ordered YScAl$_{0.5}$In$_{1.5}$N$_{4}$ in #3; PBE (remark: doubtful); relative permittivity ε$_{r}$ (electronic contribution, averaged over directions) 9.546
Li$_{9}$P$_{2}$N in #166; PBEsol; relative permittivity ε$_{r}$ (electronic contribution, averaged over directions) 5.705; directionally averaged long-wavelength refractive index 2.389
ordered Hf$_{0.5}$Zr$_{0.25}$Ti$_{0.25}$O$_{2}$ in #111; PBE; relative permittivity ε$_{r}$ (electronic contribution, averaged over directions) 5.577; directionally averaged long-wavelength refractive index 2.362; optical anisotropy Δn (n$_{e}$ − n$_{o}$) 0.000
GaAl$_{2}$B$_{5}$N$_{8}$ in #6; r2SCAN; relative permittivity ε$_{r}$ (electronic contribution, averaged over directions) 4.697; directionally averaged long-wavelength refractive index 2.167
InGaAl2Sb4 in I-42m; PBEsol (remark: doubtful); relative permittivity ε$_{r}$ (electronic contribution, averaged over directions) 16.51; directionally averaged long-wavelength refractive index 4.063
Cd$_{2}$TiSnO$_{6}$ in #146; PBEsol; relative permittivity ε$_{r}$ (electronic contribution, averaged over directions) 5.420; directionally averaged long-wavelength refractive index 2.328; optical anisotropy Δn (n$_{e}$ − n$_{o}$) -0.139
Ca$_{3}$MgCl$_{8}$ in #12; PBE+D3(BJ); relative permittivity ε$_{r}$ (electronic contribution, averaged over directions) 2.815; directionally averaged long-wavelength refractive index 1.678
ordered K$_{0.5}$Na$_{0.5}$Li$_{3}$PbO$_{4}$ in #1; PBEsol; relative permittivity ε$_{r}$ (electronic contribution, averaged over directions) 3.962; directionally averaged long-wavelength refractive index 1.990
ordered Hf$_{0.5}$Ti$_{0.5}$NBr in #25; PBE+D3(BJ) (remark: doubtful); relative permittivity ε$_{r}$ (electronic contribution, averaged over directions) 7.328; directionally averaged long-wavelength refractive index 2.707
MgCd$_{3}$Zn$_{2}$S$_{6}$ in #5; PBEsol; relative permittivity ε$_{r}$ (electronic contribution, averaged over directions) 5.809; directionally averaged long-wavelength refractive index 2.410
CsKSiF$_{6}$ in #216; PBEsol; relative permittivity ε$_{r}$ (electronic contribution, averaged over directions) 1.970; directionally averaged long-wavelength refractive index 1.403; optical anisotropy Δn (n$_{e}$ − n$_{o}$) 0.000
Mg$_{3}$ZnS$_{3}$O in #38; PBEsol; relative permittivity ε$_{r}$ (electronic contribution, averaged over directions) 5.410; directionally averaged long-wavelength refractive index 2.326
ordered Sn$_{0.25}$Ge$_{0.5}$Si$_{0.25}$O$_{2}$ in #44; PBEsol; relative permittivity ε$_{r}$ (electronic contribution, averaged over directions) 4.247; directionally averaged long-wavelength refractive index 2.061
hafnium orthosilicate (HfSiO$_{4}$) in #65; PBEsol; relative permittivity ε$_{r}$ (electronic contribution, averaged over directions) 4.319; directionally averaged long-wavelength refractive index 2.078; vs observed: HfSiO4 (phase not stated): electronic permittivity = 3.8
Ba$_{4}$SnPbO$_{8}$ in #10; PBE; relative permittivity ε$_{r}$ (electronic contribution, averaged over directions) 4.676; directionally averaged long-wavelength refractive index 2.162
tetragonal K2 O8 Rb1 Ta1 in I-4; PBEsol; relative permittivity ε$_{r}$ (electronic contribution, averaged over directions) 2.766; directionally averaged long-wavelength refractive index 1.663; optical anisotropy Δn (n$_{e}$ − n$_{o}$) 0.007
Na$_{4}$MgTe$_{2}$Br$_{2}$ in #139; r2SCAN; relative permittivity ε$_{r}$ (electronic contribution, averaged over directions) 4.264
MgAs$_{2}$O$_{6}$ in #12; PBEsol; relative permittivity ε$_{r}$ (electronic contribution, averaged over directions) 3.533; directionally averaged long-wavelength refractive index 1.879
Mg$_{6}$SeS$_{5}$ in #157; PBEsol; relative permittivity ε$_{r}$ (electronic contribution, averaged over directions) 4.226; directionally averaged long-wavelength refractive index 2.056; optical anisotropy Δn (n$_{e}$ − n$_{o}$) 0.032
ilmenite cadmium metastannate; PBEsol (remark: doubtful); relative permittivity ε$_{r}$ (electronic contribution, averaged over directions) 4.997; directionally averaged long-wavelength refractive index 2.236
ordered Zr$_{0.5}$Ti$_{0.5}$O$_{2}$ in #119; PBE; relative permittivity ε$_{r}$ (electronic contribution, averaged over directions) 5.591; directionally averaged long-wavelength refractive index 2.365; optical anisotropy Δn (n$_{e}$ − n$_{o}$) -0.154; vs observed: Zr0.5Ti0.5O2 (Pbcn): refractive index = 2.2 (film, at 500 nm)
alpha-sodium azide; PBEsol; relative permittivity ε$_{r}$ (electronic contribution, averaged over directions) 2.373; directionally averaged long-wavelength refractive index 1.540; vs observed: NaN3 (R-3m): electronic permittivity = 2.2, refractive index = 1.38 (in the basal plane)
spinel MgAl$_{2}$Se$_{4}$; PBEsol+U; relative permittivity ε$_{r}$ (electronic contribution, averaged over directions) 6.947; directionally averaged long-wavelength refractive index 2.636; optical anisotropy Δn (n$_{e}$ − n$_{o}$) 0.000
ordered Cs$_{0.5}$K$_{0.5}$HF$_{2}$ in #97; PBE; relative permittivity ε$_{r}$ (electronic contribution, averaged over directions) 2.022; directionally averaged long-wavelength refractive index 1.422; optical anisotropy Δn (n$_{e}$ − n$_{o}$) -0.013